Simulation summary

r²SCAN+rVV10 run on β-Si3N4(0001) with respective NH2 and NH surface densities of 6.0 and 6.0 nm⁻², reaction B-N-H* + AlMe3 → B-N-AlMe2* + CH4 (next cycle's ligand exchange; following N-H* + BCl3 → N-BCl2* + HCl and then N-BCl2* + NH3 → N-BCl(NH2)* + HCl and then N-BCl(NH2)* + NH3 → N-B(NH2)2* + HCl; the grafted B is bonded to one NH of the surface), 1.50 nm² supercell finished: post-reaction HOMO level of the slab relative to E_vac (any gaseous by-product removed) = -5.06 eV, position of the reacted slab's lowest empty electronic state relative to E_vac after release of any product gas = -0.95 eV, μ_after − μ_before for the surface in this step (per cell, outward component, without any gaseous product) = -0.64 e Å
PBEsol run on rock-salt CaO supercell with 4 of its 16 Ca atoms replaced by Be, monodomain at 0 K and constant strain, one unstressed quasi-random configuration, SG P1, pseudocubic lattice parameters a ≤ b ≤ c (remark: the same calculation in r2SCAN+rVV10 missed its lab check) finished: average static dielectric constant = 11.7, static κ along the a axis = 10.7, static dielectric tensor component ε_bb = 12.2, c-axis static κ = 12.1
PBEsol run on Ni at the Σ7(321)[-111] symmetric tilt GB in fcc Rh, sitting substitutionally on Rh positions, solute excess counted as 3.7 solute atoms per nm² (remark: the functionals differ on the solute's moment) finished: Ni dopant magnetic moment = 0.00 Bohr magnetons
r²SCAN on HSE06 geometries run on 4H-SiC (P63mc), Sc on Si's site next to interstitial O, 4H polytype, charge +1, spin 1, on the quasi-cubic site of Si, about C1 symmetry, nucleus: Sc with 1 O at 2.03 Å and 5 C at 2.08 to 2.63 Å, part of the defect, 2.48 Å from the atom with the most spin (remark: not checked against measurements; the ground state is unsure) finished: nuclear quadrupole coupling constant of ⁴⁵Sc = 30.3 MHz
ωB97M-V//ωB97X-D3(BJ) run on protonolysis reaction SiHF(CH3)2(g) + HF(g) → SiHF2CH3(g) + CH4(g) (remark: this method missed its lab check on activation energies) finished: enthalpy of activation at 298 K (singlet pathway, from separated reactants) = 118.4 kJ/mol
HISS run on an O vacancy with added H near the interface of Al2O3 on GaN(0001), 2.7 Å into the amorphous Al2O3 from interface 1, the Ga face, (0001), of GaN against Al2O3 (remark: one site in one model; a nearby site is lower; a lower state of another sort isn't counted; not checked against measurements) finished: E_bind of H (isolated-atom reference, positive = stable against loss of the atom), same charge 0 with and without the atom = 1.85 eV
PBEsol (partly with r²SCAN force constants) + T-matrix run on indium phosphide (InP), H(P), uncharged defect, hydrogen relaxed away from the ideal site, effectively an interstitial with an adjacent vacancy (remark: not checked against measurements) finished: first (lowest) phonon-scattering resonance frequency, from phase shifts, whether sharp or broad = 1.4 THz
LDA run on ZrO2:Ce (Pca2₁, Ce on 12.5% of cation sites), (111) film with ε_xx = ε_yy = 0% in the film plane, one Zr28Ce4O64 SQS supercell, all polar units switched together via the tetragonal phase (remark: the same calculation in r2SCAN+rVV10 missed its lab check; real films switch at far lower fields) finished: E_c (intrinsic, max. path slope, forward) = 7.5 MV/cm, intrinsic coercive field from the maximum slope of the switching path, backward = 7.2 MV/cm
rev-vdW-DF2 run on Sc(Me-amd)3 adsorbed on Al/Sc-terminated Al3Sc(111) precovered with 6.9 H per nm², 2.03 nm² cell, Me-amd: N,N'-dimethylacetamidinate (remark: the search may have missed a lower arrangement of the layer) finished: shortest Sc–Al bond length between adsorbate and surface = 2.83 Å, shortest N–Sc bond length between adsorbate and surface = 2.50 Å, shortest N–Al bond length between adsorbate and surface = 2.15 Å, maximum Sc-N bond length within the adsorbate = 2.44 Å, maximum C-N bond length within the adsorbate = 1.47 Å, maximum Sc-C bond length within the adsorbate = 2.67 Å
r²SCAN molecular dynamics run on hydroxylated monoclinic HfO2(001), with 7.6 bridging OH per nm², then modified (OH replaced by Br: 0.9 per nm²), recoil ejection of Br from the surface, outermost Br atom with 1 Br-Hf bond to the surface, 5.766 eV recoil along the outward surface normal, 1.06 nm² cell, 0 K, single trajectory finished: perpendicular kinetic energy E_⊥ of Br at 14.8 fs = 5.33 eV, perpendicular kinetic energy E_⊥ of Br at 28.3 fs = 4.71 eV, perpendicular kinetic energy E_⊥ of Br at 43.3 fs = 4.12 eV, perpendicular kinetic energy E_⊥ of Br at 59.8 fs = 3.59 eV, perpendicular kinetic energy E_⊥ of Br at 77.8 fs = 3.13 eV
r2SCAN run on P6₃mc phase of GaN with 1.39% of its nitrogen atoms replaced by chlorine (6.1×10²⁰ cm⁻³), neutral impurities periodically arranged on sites of 3m symmetry, cell dimensions from r2SCAN for the undoped crystal (remark: not checked against measurements) finished: ⟨d_NN⟩ around Cl = 2.384 Å, minimum nearest-neighbor bond length d_min of Cl = 2.374 Å, maximum nearest-neighbour distance of Cl = 2.413 Å, displacement Δr of Cl relative to the host lattice site = 0.04 Å, mean NN distance d_NN of the replaced atom (undoped host) = 1.948 Å
rev-vdW-DF2 run on dissociation step *cyclo[CH(SiCl2)CHCHCHCH] → *C5H5 + *SiCl2 on HfSi(210) (Si-terminated, axes b < c < a) (remark: this method missed its lab check) finished: energy barrier for the surface reaction from the adsorbed initial state = 0.47 eV
r²SCAN+rVV10 run on bare Al(111), reaction Ta(NMe2)5 → Ta(NMe2)4* + NMe2* (dissociative adsorption), 1.10 nm² cell (remark: this method missed its lab check on barriers; a lower path may exist; a structure isn't fully relaxed; the saddle may be that of another motion) finished: reverse barrier = 0.19 eV
r²SCAN+rVV10 run on Hf2Si2O5N2 (amorphous), reaction Hf-N + H2 → Hf-H + H-N of one molecule with one Hf-N bond, r(Hf–N) = 2.05 Å, one bond chosen for a low product energy, attacked HfN_3O_3, leaving NSi_1Hf_2, angles to the bond 116° and 130° (remark: a learned potential made the glass) finished: ZPE correction to the energy of the reactant complex (relative to the isolated molecule and pristine glass) = 0.18 eV
B3LYP-D4/C-PCM with 12 explicit outer waters run on aqueous [Mn(C2O4)(H2O)4]⁺, octahedral, quintet, ligand bound by 2 carboxyl O; ligand, in any protonation state: oxalate finished: d_av(Mn–O_carboxyl) = 1.923 Å, mean Mn–O(water) bond distance = 2.098 Å, number of H-bonds donated to outer-shell waters = 7, number of hydrogen bonds accepted from outer-sphere water molecules = 2
one-shot HSE06 on r²SCAN+rVV10 orbitals and geometries run on freestanding (110)-oriented rutile SnO2 (P42/mnm) film 6 cation layers thick, p(2×1), clean surfaces, 1 substitutional Zn at Sn sites with 1 O vacancy per 43 Å² cell, dopants in the surface cation layer (remark: not checked against measurements) finished: solution energy (taking up wurtzite ZnO and giving off rutile SnO2) = 0.358 eV per Zn